Computed values

La8Y6Mg (R-3) by r2SCAN -> volume per atom 35.1 Å³ per atom
CaNbSi2O7 (C2) by r2SCAN -> volume per atom 12.1 Å³ per atom